Relaxed structures from a DFT study of an adlayer of CHC on Rh(100)

They can include metastable forms and reference structures, such as a clean host or a free molecule. Learned potentials proposed many of the starting structures, and made any amorphous part.

A slab (C16H8Rh80), relaxed in rev-vdW-DF2 with the first 48 atoms held:
104
Lattice="10.7803 0 0 0 10.7803 0 0 0 25" pbc="T T F"
Rh 0 0 6
Rh 2.695 0 6
Rh 5.39 0 6
Rh 8.085 0 6
Rh 0 2.695 6
Rh 2.695 2.695 6
Rh 5.39 2.695 6
Rh 8.085 2.695 6
Rh 0 5.39 6
Rh 2.695 5.39 6
Rh 5.39 5.39 6
Rh 8.085 5.39 6
Rh 0 8.085 6
Rh 2.695 8.085 6
Rh 5.39 8.085 6
Rh 8.085 8.085 6
Rh 1.347 1.347 7.906
Rh 4.043 1.347 7.906
Rh 6.738 1.347 7.906
Rh 9.433 1.347 7.906
Rh 1.347 4.043 7.906
Rh 4.043 4.043 7.906
Rh 6.738 4.043 7.906
Rh 9.433 4.043 7.906
Rh 1.347 6.738 7.906
Rh 4.043 6.738 7.906
Rh 6.738 6.738 7.906
Rh 9.433 6.738 7.906
Rh 1.347 9.433 7.906
Rh 4.043 9.433 7.906
Rh 6.738 9.433 7.906
Rh 9.433 9.433 7.906
Rh 0 0 9.811
Rh 2.695 0 9.811
Rh 5.39 0 9.811
Rh 8.085 0 9.811
Rh 0 2.695 9.811
Rh 2.695 2.695 9.811
Rh 5.39 2.695 9.811
Rh 8.085 2.695 9.811
Rh 0 5.39 9.811
Rh 2.695 5.39 9.811
Rh 5.39 5.39 9.811
Rh 8.085 5.39 9.811
Rh 0 8.085 9.811
Rh 2.695 8.085 9.811
Rh 5.39 8.085 9.811
Rh 8.085 8.085 9.811
Rh 1.334 1.347 11.695
Rh 4.036 1.347 11.718
Rh 6.725 1.347 11.695
Rh 9.426 1.347 11.718
Rh 1.341 4.042 11.718
Rh 4.029 4.043 11.695
Rh 6.731 4.043 11.718
Rh 9.419 4.043 11.695
Rh 1.334 6.737 11.695
Rh 4.036 6.738 11.718
Rh 6.724 6.737 11.695
Rh 9.426 6.737 11.718
Rh 1.341 9.433 11.718
Rh 4.029 9.433 11.695
Rh 6.731 9.432 11.718
Rh 9.419 9.433 11.695
Rh 2.649 0 13.712
Rh 5.344 0 13.711
Rh 8.039 0 13.712
Rh 10.734 -0.001 13.713
Rh 2.648 2.695 13.712
Rh 5.344 2.695 13.711
Rh 8.039 2.695 13.712
Rh 10.734 2.694 13.711
Rh 2.649 5.39 13.713
Rh 5.344 5.39 13.712
Rh 8.039 5.39 13.712
Rh 10.734 5.39 13.713
Rh 2.649 8.085 13.711
Rh 5.344 8.085 13.712
Rh 8.039 8.085 13.712
Rh 10.734 8.085 13.712
C 4.154 1.348 14.652
C 9.544 1.347 14.652
C 1.458 4.042 14.652
C 6.849 4.043 14.652
C 4.154 6.738 14.653
C 9.544 6.737 14.652
C 1.459 9.432 14.652
C 6.848 9.433 14.652
C 2.939 1.347 15.271
C 8.328 1.348 15.271
C 0.242 4.041 15.271
C 5.633 4.042 15.271
C 2.938 6.737 15.271
C 8.328 6.738 15.271
C 0.243 9.431 15.271
C 5.633 9.433 15.271
H 2.524 1.348 16.277
H 7.912 1.348 16.277
H 5.218 4.041 16.276
H 10.607 4.04 16.276
H 2.523 6.738 16.277
H 7.913 6.739 16.277
H 5.217 9.434 16.276
H 10.608 9.43 16.277

A slab (C16H8Rh80), relaxed in rev-vdW-DF2 with the first 48 atoms held:
104
Lattice="10.7803 0 0 0 10.7803 0 0 0 25" pbc="T T F"
Rh 0 0 6
Rh 2.695 0 6
Rh 5.39 0 6
Rh 8.085 0 6
Rh 0 2.695 6
Rh 2.695 2.695 6
Rh 5.39 2.695 6
Rh 8.085 2.695 6
Rh 0 5.39 6
Rh 2.695 5.39 6
Rh 5.39 5.39 6
Rh 8.085 5.39 6
Rh 0 8.085 6
Rh 2.695 8.085 6
Rh 5.39 8.085 6
Rh 8.085 8.085 6
Rh 1.347 1.347 7.906
Rh 4.043 1.347 7.906
Rh 6.738 1.347 7.906
Rh 9.433 1.347 7.906
Rh 1.347 4.043 7.906
Rh 4.043 4.043 7.906
Rh 6.738 4.043 7.906
Rh 9.433 4.043 7.906
Rh 1.347 6.738 7.906
Rh 4.043 6.738 7.906
Rh 6.738 6.738 7.906
Rh 9.433 6.738 7.906
Rh 1.347 9.433 7.906
Rh 4.043 9.433 7.906
Rh 6.738 9.433 7.906
Rh 9.433 9.433 7.906
Rh 0 0 9.811
Rh 2.695 0 9.811
Rh 5.39 0 9.811
Rh 8.085 0 9.811
Rh 0 2.695 9.811
Rh 2.695 2.695 9.811
Rh 5.39 2.695 9.811
Rh 8.085 2.695 9.811
Rh 0 5.39 9.811
Rh 2.695 5.39 9.811
Rh 5.39 5.39 9.811
Rh 8.085 5.39 9.811
Rh 0 8.085 9.811
Rh 2.695 8.085 9.811
Rh 5.39 8.085 9.811
Rh 8.085 8.085 9.811
Rh 4.032 1.347 11.695
Rh 6.742 1.339 11.716
Rh 9.432 1.337 11.695
Rh 1.339 1.352 11.716
Rh 1.337 4.042 11.695
Rh 4.047 4.034 11.716
Rh 6.737 4.032 11.695
Rh 9.425 4.047 11.716
Rh 1.352 6.729 11.716
Rh 4.042 6.727 11.695
Rh 6.729 6.742 11.716
Rh 9.422 6.737 11.695
Rh 1.347 9.422 11.695
Rh 4.034 9.437 11.716
Rh 6.727 9.432 11.695
Rh 9.438 9.424 11.716
Rh 5.337 0.004 13.72
Rh 8.089 2.642 13.721
Rh 2.642 2.699 13.72
Rh 5.375 2.668 13.709
Rh 10.753 2.68 13.709
Rh 5.394 5.337 13.721
Rh 2.68 5.363 13.709
Rh 8.058 5.375 13.709
Rh 10.727 5.394 13.72
Rh 2.699 8.032 13.721
Rh 5.363 8.07 13.709
Rh 8.032 8.089 13.721
Rh 10.765 8.058 13.709
Rh 0.004 10.727 13.721
Rh 2.668 10.765 13.709
Rh 8.07 10.753 13.709
C 6.866 1.304 14.64
C 1.304 1.476 14.64
C 4.171 3.999 14.64
C 9.39 4.171 14.64
C 1.476 6.694 14.64
C 6.695 6.866 14.64
C 9.561 9.389 14.64
C 4 9.561 14.64
C 1.338 0.273 15.277
C 5.663 1.337 15.277
C 9.423 2.968 15.277
C 2.968 4.032 15.277
C 6.728 5.663 15.277
C 0.273 6.727 15.277
C 4.033 8.358 15.277
C 8.358 9.422 15.277
H 5.257 1.348 16.286
H 9.435 2.561 16.286
H 2.561 4.043 16.286
H 6.739 5.256 16.287
H 10.647 6.737 16.286
H 4.045 7.951 16.286
H 7.951 9.433 16.286
H 1.35 10.647 16.287

A slab (C16H8Rh80), relaxed in rev-vdW-DF2 with the first 48 atoms held:
104
Lattice="10.7803 0 0 0 10.7803 0 0 0 25" pbc="T T F"
Rh 0 0 6
Rh 2.695 0 6
Rh 5.39 0 6
Rh 8.085 0 6
Rh 0 2.695 6
Rh 2.695 2.695 6
Rh 5.39 2.695 6
Rh 8.085 2.695 6
Rh 0 5.39 6
Rh 2.695 5.39 6
Rh 5.39 5.39 6
Rh 8.085 5.39 6
Rh 0 8.085 6
Rh 2.695 8.085 6
Rh 5.39 8.085 6
Rh 8.085 8.085 6
Rh 1.347 1.347 7.906
Rh 4.043 1.347 7.906
Rh 6.738 1.347 7.906
Rh 9.433 1.347 7.906
Rh 1.347 4.043 7.906
Rh 4.043 4.043 7.906
Rh 6.738 4.043 7.906
Rh 9.433 4.043 7.906
Rh 1.347 6.738 7.906
Rh 4.043 6.738 7.906
Rh 6.738 6.738 7.906
Rh 9.433 6.738 7.906
Rh 1.347 9.433 7.906
Rh 4.043 9.433 7.906
Rh 6.738 9.433 7.906
Rh 9.433 9.433 7.906
Rh 0 0 9.811
Rh 2.695 0 9.811
Rh 5.39 0 9.811
Rh 8.085 0 9.811
Rh 0 2.695 9.811
Rh 2.695 2.695 9.811
Rh 5.39 2.695 9.811
Rh 8.085 2.695 9.811
Rh 0 5.39 9.811
Rh 2.695 5.39 9.811
Rh 5.39 5.39 9.811
Rh 8.085 5.39 9.811
Rh 0 8.085 9.811
Rh 2.695 8.085 9.811
Rh 5.39 8.085 9.811
Rh 8.085 8.085 9.811
Rh 1.343 1.347 11.696
Rh 4.051 1.348 11.729
Rh 6.727 1.347 11.702
Rh 9.427 1.347 11.716
Rh 4.026 4.038 11.701
Rh 6.728 4.036 11.729
Rh 9.422 4.041 11.694
Rh 1.336 4.051 11.701
Rh 1.343 6.738 11.694
Rh 4.045 6.738 11.715
Rh 6.733 6.738 11.69
Rh 9.433 6.738 11.711
Rh 1.336 9.425 11.701
Rh 4.026 9.437 11.701
Rh 6.728 9.44 11.729
Rh 9.422 9.434 11.694
Rh 10.749 0.002 13.706
Rh 2.653 2.703 13.686
Rh 8.054 2.696 13.719
Rh 10.749 2.693 13.705
Rh 2.662 5.394 13.711
Rh 5.356 5.397 13.696
Rh 8.059 5.395 13.701
Rh 10.749 5.388 13.708
Rh 2.662 8.082 13.711
Rh 5.356 8.078 13.696
Rh 8.059 8.08 13.701
Rh 10.749 8.088 13.708
Rh 2.653 10.772 13.686
Rh 8.054 10.779 13.719
Rh 5.353 2.702 13.782
Rh 5.353 10.773 13.782
C 9.564 1.348 14.649
C 4.165 6.738 14.647
C 3.631 1.348 14.732
C 1.5 4.042 14.658
C 6.902 4.065 14.667
C 9.573 6.738 14.655
C 1.5 9.434 14.659
C 6.902 9.409 14.667
C 4.893 1.347 15.27
C 8.353 1.347 15.276
C 0.272 4.035 15.258
C 5.686 4.114 15.279
C 2.954 6.738 15.272
C 8.352 6.737 15.263
C 0.272 9.441 15.258
C 5.686 9.362 15.279
H 5.267 1.347 16.295
H 7.962 1.347 16.292
H 10.644 4.027 16.267
H 5.275 4.134 16.287
H 2.542 6.738 16.28
H 7.935 6.737 16.268
H 5.275 9.342 16.287
H 10.644 9.449 16.267

A slab (C16H8Rh80), relaxed in rev-vdW-DF2 with the first 48 atoms held:
104
Lattice="10.7803 0 0 0 10.7803 0 0 0 25" pbc="T T F"
Rh 0 0 6
Rh 2.695 0 6
Rh 5.39 0 6
Rh 8.085 0 6
Rh 0 2.695 6
Rh 2.695 2.695 6
Rh 5.39 2.695 6
Rh 8.085 2.695 6
Rh 0 5.39 6
Rh 2.695 5.39 6
Rh 5.39 5.39 6
Rh 8.085 5.39 6
Rh 0 8.085 6
Rh 2.695 8.085 6
Rh 5.39 8.085 6
Rh 8.085 8.085 6
Rh 1.347 1.347 7.906
Rh 4.043 1.347 7.906
Rh 6.738 1.347 7.906
Rh 9.433 1.347 7.906
Rh 1.347 4.043 7.906
Rh 4.043 4.043 7.906
Rh 6.738 4.043 7.906
Rh 9.433 4.043 7.906
Rh 1.347 6.738 7.906
Rh 4.043 6.738 7.906
Rh 6.738 6.738 7.906
Rh 9.433 6.738 7.906
Rh 1.347 9.433 7.906
Rh 4.043 9.433 7.906
Rh 6.738 9.433 7.906
Rh 9.433 9.433 7.906
Rh 0 0 9.811
Rh 2.695 0 9.811
Rh 5.39 0 9.811
Rh 8.085 0 9.811
Rh 0 2.695 9.811
Rh 2.695 2.695 9.811
Rh 5.39 2.695 9.811
Rh 8.085 2.695 9.811
Rh 0 5.39 9.811
Rh 2.695 5.39 9.811
Rh 5.39 5.39 9.811
Rh 8.085 5.39 9.811
Rh 0 8.085 9.811
Rh 2.695 8.085 9.811
Rh 5.39 8.085 9.811
Rh 8.085 8.085 9.811
Rh 1.338 1.347 11.692
Rh 6.731 1.349 11.709
Rh 4.039 1.351 11.715
Rh 9.421 1.353 11.735
Rh 1.343 4.037 11.718
Rh 4.037 4.048 11.695
Rh 6.741 4.034 11.73
Rh 9.407 4.034 11.71
Rh 1.334 6.731 11.694
Rh 6.725 6.741 11.694
Rh 9.428 6.734 11.716
Rh 4.024 6.753 11.691
Rh 1.35 9.427 11.706
Rh 4.037 9.438 11.691
Rh 6.742 9.433 11.714
Rh 9.427 9.429 11.689
Rh 5.346 5.436 13.65
Rh 2.663 2.697 13.719
Rh 5.348 2.681 13.708
Rh 10.733 2.694 13.715
Rh 2.661 5.383 13.713
Rh 8.029 5.404 13.728
Rh 10.736 5.379 13.71
Rh 2.66 8.076 13.706
Rh 5.35 8.102 13.708
Rh 8.05 8.082 13.712
Rh 10.745 8.075 13.704
Rh 2.664 10.773 13.71
Rh 5.356 10.772 13.709
Rh 8.064 10.751 13.699
Rh 10.768 10.756 13.685
Rh 8.007 2.662 13.892
C 4.148 1.328 14.637
C 4.177 6.746 14.648
C 9.649 1.299 14.665
C 1.469 4.043 14.654
C 6.616 4.322 14.656
C 9.57 6.733 14.658
C 1.484 9.419 14.655
C 6.857 9.427 14.651
C 8.455 1.204 15.308
C 2.942 1.344 15.272
C 6.556 3.134 15.31
C 0.254 4.042 15.274
C 2.96 6.726 15.264
C 8.359 6.751 15.278
C 0.264 9.416 15.261
C 5.645 9.439 15.275
H 8.104 1.114 16.334
H 2.539 1.349 16.283
H 6.477 2.8 16.342
H 10.628 4.047 16.284
H 2.556 6.722 16.275
H 7.936 6.753 16.281
H 5.229 9.435 16.282
H 10.623 9.432 16.265

A slab (C18H9Rh80), relaxed in rev-vdW-DF2 with the first 48 atoms held:
107
Lattice="10.7803 0 0 0 10.7803 0 0 0 25" pbc="T T F"
Rh 0 0 6
Rh 2.695 0 6
Rh 5.39 0 6
Rh 8.085 0 6
Rh 0 2.695 6
Rh 2.695 2.695 6
Rh 5.39 2.695 6
Rh 8.085 2.695 6
Rh 0 5.39 6
Rh 2.695 5.39 6
Rh 5.39 5.39 6
Rh 8.085 5.39 6
Rh 0 8.085 6
Rh 2.695 8.085 6
Rh 5.39 8.085 6
Rh 8.085 8.085 6
Rh 1.347 1.347 7.906
Rh 4.043 1.347 7.906
Rh 6.738 1.347 7.906
Rh 9.433 1.347 7.906
Rh 1.347 4.043 7.906
Rh 4.043 4.043 7.906
Rh 6.738 4.043 7.906
Rh 9.433 4.043 7.906
Rh 1.347 6.738 7.906
Rh 4.043 6.738 7.906
Rh 6.738 6.738 7.906
Rh 9.433 6.738 7.906
Rh 1.347 9.433 7.906
Rh 4.043 9.433 7.906
Rh 6.738 9.433 7.906
Rh 9.433 9.433 7.906
Rh 0 0 9.811
Rh 2.695 0 9.811
Rh 5.39 0 9.811
Rh 8.085 0 9.811
Rh 0 2.695 9.811
Rh 2.695 2.695 9.811
Rh 5.39 2.695 9.811
Rh 8.085 2.695 9.811
Rh 0 5.39 9.811
Rh 2.695 5.39 9.811
Rh 5.39 5.39 9.811
Rh 8.085 5.39 9.811
Rh 0 8.085 9.811
Rh 2.695 8.085 9.811
Rh 5.39 8.085 9.811
Rh 8.085 8.085 9.811
Rh 1.335 1.315 11.71
Rh 4.055 1.347 11.71
Rh 6.732 1.331 11.712
Rh 9.411 1.356 11.706
Rh 1.362 4.047 11.678
Rh 4.053 4.04 11.671
Rh 6.75 4.044 11.724
Rh 9.439 4.045 11.671
Rh 4.046 6.731 11.694
Rh 9.414 6.731 11.697
Rh 1.331 6.776 11.714
Rh 6.726 6.753 11.703
Rh 1.339 9.434 11.722
Rh 4.02 9.43 11.674
Rh 6.727 9.435 11.743
Rh 9.412 9.437 11.686
Rh 10.744 0.031 13.742
Rh 0.016 2.736 13.667
Rh 2.681 2.722 13.656
Rh 5.382 2.71 13.72
Rh 8.088 2.722 13.691
Rh 0.002 5.371 13.681
Rh 2.675 5.37 13.653
Rh 5.378 5.372 13.716
Rh 8.079 5.391 13.693
Rh 10.743 8.067 13.745
Rh 2.557 0.036 13.8
Rh 5.29 0.023 13.819
Rh 2.557 8.051 13.805
Rh 5.286 8.056 13.801
Rh 7.982 0.048 13.941
Rh 8.005 8.08 13.856
C 1.517 4.047 14.635
C 3.988 9.43 14.6
C 9.321 9.449 14.624
C 4.163 1.467 14.692
C 9.714 1.466 14.686
C 6.903 4.05 14.654
C 4.168 6.606 14.696
C 9.672 6.644 14.69
C 6.604 9.008 14.862
C 2.921 1.471 15.266
C 8.506 1.517 15.316
C 5.696 4.041 15.284
C 0.304 4.051 15.255
C 2.925 6.616 15.267
C 8.453 6.634 15.302
C 2.827 9.435 15.314
C 10.493 9.437 15.304
C 6.579 10.298 15.35
H 2.498 1.545 16.268
H 8.163 1.622 16.345
H 5.292 4.048 16.295
H 10.666 4.04 16.259
H 2.504 6.538 16.269
H 8.059 6.588 16.316
H 0.073 9.44 16.331
H 2.512 9.438 16.356
H 6.527 10.674 16.373

A slab (C18H9Rh80), relaxed in rev-vdW-DF2 with the first 48 atoms held:
107
Lattice="10.7803 0 0 0 10.7803 0 0 0 25" pbc="T T F"
Rh 0 0 6
Rh 2.695 0 6
Rh 5.39 0 6
Rh 8.085 0 6
Rh 0 2.695 6
Rh 2.695 2.695 6
Rh 5.39 2.695 6
Rh 8.085 2.695 6
Rh 0 5.39 6
Rh 2.695 5.39 6
Rh 5.39 5.39 6
Rh 8.085 5.39 6
Rh 0 8.085 6
Rh 2.695 8.085 6
Rh 5.39 8.085 6
Rh 8.085 8.085 6
Rh 1.347 1.347 7.906
Rh 4.043 1.347 7.906
Rh 6.738 1.347 7.906
Rh 9.433 1.347 7.906
Rh 1.347 4.043 7.906
Rh 4.043 4.043 7.906
Rh 6.738 4.043 7.906
Rh 9.433 4.043 7.906
Rh 1.347 6.738 7.906
Rh 4.043 6.738 7.906
Rh 6.738 6.738 7.906
Rh 9.433 6.738 7.906
Rh 1.347 9.433 7.906
Rh 4.043 9.433 7.906
Rh 6.738 9.433 7.906
Rh 9.433 9.433 7.906
Rh 0 0 9.811
Rh 2.695 0 9.811
Rh 5.39 0 9.811
Rh 8.085 0 9.811
Rh 0 2.695 9.811
Rh 2.695 2.695 9.811
Rh 5.39 2.695 9.811
Rh 8.085 2.695 9.811
Rh 0 5.39 9.811
Rh 2.695 5.39 9.811
Rh 5.39 5.39 9.811
Rh 8.085 5.39 9.811
Rh 0 8.085 9.811
Rh 2.695 8.085 9.811
Rh 5.39 8.085 9.811
Rh 8.085 8.085 9.811
Rh 1.337 1.318 11.718
Rh 6.733 1.338 11.705
Rh 9.421 1.349 11.716
Rh 4.057 1.352 11.711
Rh 1.349 4.031 11.698
Rh 4.048 4.045 11.671
Rh 9.43 4.034 11.676
Rh 6.74 4.056 11.708
Rh 4.053 6.738 11.696
Rh 9.419 6.723 11.693
Rh 1.342 6.775 11.711
Rh 6.732 6.756 11.703
Rh 1.342 9.44 11.735
Rh 4.024 9.435 11.675
Rh 6.727 9.432 11.723
Rh 9.423 9.429 11.675
Rh 2.675 2.73 13.669
Rh 5.38 2.725 13.703
Rh 8.067 2.721 13.68
Rh 0.003 5.363 13.661
Rh 2.685 5.383 13.651
Rh 5.387 5.386 13.712
Rh 8.08 5.391 13.694
Rh 10.763 8.042 13.727
Rh 0.021 0.012 13.786
Rh 2.601 0.046 13.794
Rh 5.336 0.037 13.82
Rh 8.045 0.03 13.829
Rh 10.763 2.719 13.757
Rh 2.584 8.063 13.803
Rh 5.322 8.08 13.819
Rh 8.023 8.08 13.841
C 1.544 4.073 14.649
C 4.031 9.443 14.613
C 9.353 9.437 14.595
C 4.187 1.474 14.685
C 9.132 1.457 14.743
C 6.933 4.046 14.672
C 4.197 6.629 14.7
C 9.665 6.636 14.672
C 6.66 9.1 14.838
C 10.395 1.391 15.274
C 2.952 1.478 15.27
C 5.706 4.046 15.269
C 0.33 4.11 15.264
C 2.949 6.628 15.262
C 8.453 6.642 15.297
C 2.86 9.448 15.31
C 10.521 9.373 15.29
C 6.681 10.389 15.326
H 6.688 0.032 16.331
H 0.011 1.408 16.29
H 2.555 1.533 16.284
H 5.297 4.04 16.278
H 10.693 4.144 16.269
H 2.529 6.552 16.265
H 8.06 6.599 16.311
H 0.078 9.356 16.325
H 2.535 9.454 16.35

A slab (C18H9Rh80), relaxed in rev-vdW-DF2 with the first 48 atoms held:
107
Lattice="10.7803 0 0 0 10.7803 0 0 0 25" pbc="T T F"
Rh 0 0 6
Rh 2.695 0 6
Rh 5.39 0 6
Rh 8.085 0 6
Rh 0 2.695 6
Rh 2.695 2.695 6
Rh 5.39 2.695 6
Rh 8.085 2.695 6
Rh 0 5.39 6
Rh 2.695 5.39 6
Rh 5.39 5.39 6
Rh 8.085 5.39 6
Rh 0 8.085 6
Rh 2.695 8.085 6
Rh 5.39 8.085 6
Rh 8.085 8.085 6
Rh 1.347 1.347 7.906
Rh 4.043 1.347 7.906
Rh 6.738 1.347 7.906
Rh 9.433 1.347 7.906
Rh 1.347 4.043 7.906
Rh 4.043 4.043 7.906
Rh 6.738 4.043 7.906
Rh 9.433 4.043 7.906
Rh 1.347 6.738 7.906
Rh 4.043 6.738 7.906
Rh 6.738 6.738 7.906
Rh 9.433 6.738 7.906
Rh 1.347 9.433 7.906
Rh 4.043 9.433 7.906
Rh 6.738 9.433 7.906
Rh 9.433 9.433 7.906
Rh 0 0 9.811
Rh 2.695 0 9.811
Rh 5.39 0 9.811
Rh 8.085 0 9.811
Rh 0 2.695 9.811
Rh 2.695 2.695 9.811
Rh 5.39 2.695 9.811
Rh 8.085 2.695 9.811
Rh 0 5.39 9.811
Rh 2.695 5.39 9.811
Rh 5.39 5.39 9.811
Rh 8.085 5.39 9.811
Rh 0 8.085 9.811
Rh 2.695 8.085 9.811
Rh 5.39 8.085 9.811
Rh 8.085 8.085 9.811
Rh 1.347 1.349 11.674
Rh 6.738 1.349 11.674
Rh 9.433 1.315 11.726
Rh 4.043 1.373 11.69
Rh 1.322 4.04 11.713
Rh 6.764 4.04 11.712
Rh 9.433 4.048 11.702
Rh 4.043 4.085 11.717
Rh 1.351 6.737 11.674
Rh 4.043 6.728 11.72
Rh 6.735 6.737 11.674
Rh 9.433 6.735 11.728
Rh 1.348 9.445 11.691
Rh 4.043 9.397 11.716
Rh 6.738 9.445 11.691
Rh 9.433 9.403 11.699
Rh 2.725 0.026 13.695
Rh 5.361 0.026 13.695
Rh 2.703 2.701 13.675
Rh 5.384 2.7 13.675
Rh 8.098 2.662 13.719
Rh 10.768 2.662 13.719
Rh 2.727 8.116 13.73
Rh 5.359 8.115 13.73
Rh 0.007 10.741 13.702
Rh 8.079 10.741 13.702
Rh 0.018 5.35 13.826
Rh 2.759 5.384 13.801
Rh 5.327 5.383 13.802
Rh 8.068 5.35 13.825
Rh 8.092 8.059 13.827
Rh 10.775 8.058 13.827
C 9.433 1.142 14.626
C 4.043 1.526 14.618
C 1.325 6.728 14.61
C 6.762 6.728 14.61
C 1.191 3.924 14.681
C 6.896 3.924 14.682
C 1.593 9.516 14.662
C 6.492 9.516 14.662
C 9.433 6.96 14.792
C 4.043 0.339 15.271
C 9.433 2.33 15.279
C 2.411 3.945 15.283
C 5.676 3.944 15.283
C 9.433 5.71 15.347
C 2.486 6.801 15.312
C 5.601 6.801 15.313
C 0.397 9.492 15.305
C 7.689 9.492 15.305
H 9.434 2.717 16.295
H 2.806 3.887 16.296
H 5.28 3.886 16.295
H 2.825 6.813 16.346
H 5.263 6.815 16.347
H 0.022 9.526 16.326
H 8.065 9.526 16.325
H 4.043 10.701 16.274
H 9.432 5.31 16.361

A slab (C18H9Rh80), relaxed in rev-vdW-DF2 with the first 48 atoms held:
107
Lattice="10.7803 0 0 0 10.7803 0 0 0 25" pbc="T T F"
Rh 0 0 6
Rh 2.695 0 6
Rh 5.39 0 6
Rh 8.085 0 6
Rh 0 2.695 6
Rh 2.695 2.695 6
Rh 5.39 2.695 6
Rh 8.085 2.695 6
Rh 0 5.39 6
Rh 2.695 5.39 6
Rh 5.39 5.39 6
Rh 8.085 5.39 6
Rh 0 8.085 6
Rh 2.695 8.085 6
Rh 5.39 8.085 6
Rh 8.085 8.085 6
Rh 1.347 1.347 7.906
Rh 4.043 1.347 7.906
Rh 6.738 1.347 7.906
Rh 9.433 1.347 7.906
Rh 1.347 4.043 7.906
Rh 4.043 4.043 7.906
Rh 6.738 4.043 7.906
Rh 9.433 4.043 7.906
Rh 1.347 6.738 7.906
Rh 4.043 6.738 7.906
Rh 6.738 6.738 7.906
Rh 9.433 6.738 7.906
Rh 1.347 9.433 7.906
Rh 4.043 9.433 7.906
Rh 6.738 9.433 7.906
Rh 9.433 9.433 7.906
Rh 0 0 9.811
Rh 2.695 0 9.811
Rh 5.39 0 9.811
Rh 8.085 0 9.811
Rh 0 2.695 9.811
Rh 2.695 2.695 9.811
Rh 5.39 2.695 9.811
Rh 8.085 2.695 9.811
Rh 0 5.39 9.811
Rh 2.695 5.39 9.811
Rh 5.39 5.39 9.811
Rh 8.085 5.39 9.811
Rh 0 8.085 9.811
Rh 2.695 8.085 9.811
Rh 5.39 8.085 9.811
Rh 8.085 8.085 9.811
Rh 1.345 1.347 11.673
Rh 9.433 1.33 11.723
Rh 4.049 1.383 11.688
Rh 6.745 1.352 11.675
Rh 1.327 4.037 11.716
Rh 6.753 4.031 11.729
Rh 4.044 4.079 11.721
Rh 9.434 4.054 11.704
Rh 1.355 6.736 11.678
Rh 4.046 6.728 11.72
Rh 6.74 6.738 11.673
Rh 9.436 6.74 11.728
Rh 1.339 9.43 11.679
Rh 4.039 9.402 11.709
Rh 6.74 9.444 11.688
Rh 9.433 9.409 11.701
Rh 2.703 0.037 13.629
Rh 5.374 0.035 13.651
Rh 2.699 2.679 13.688
Rh 8.111 2.681 13.733
Rh 10.776 2.674 13.722
Rh 2.742 8.133 13.746
Rh 5.362 8.134 13.731
Rh 0.002 10.746 13.684
Rh 8.093 10.754 13.694
Rh 5.404 2.671 13.767
Rh 0.032 5.36 13.826
Rh 2.767 5.378 13.801
Rh 5.338 5.386 13.791
Rh 8.086 5.372 13.821
Rh 0.01 8.076 13.837
Rh 8.1 8.082 13.836
C 9.448 1.146 14.629
C 1.334 6.739 14.611
C 6.774 6.744 14.6
C 3.795 1.317 14.676
C 1.209 3.937 14.682
C 6.93 3.965 14.699
C 6.469 9.537 14.667
C 1.692 9.551 14.71
C 9.447 6.998 14.807
C 5.028 1.268 15.259
C 9.447 2.333 15.286
C 2.433 3.946 15.285
C 5.705 4.01 15.298
C 9.448 5.737 15.343
C 2.498 6.796 15.31
C 5.61 6.808 15.299
C 0.454 9.526 15.284
C 7.675 9.523 15.299
H 5.441 1.217 16.265
H 9.455 2.716 16.304
H 2.822 3.89 16.301
H 5.318 3.984 16.316
H 2.838 6.812 16.343
H 5.269 6.826 16.332
H 0.067 9.573 16.301
H 8.053 9.555 16.319
H 9.439 5.331 16.354
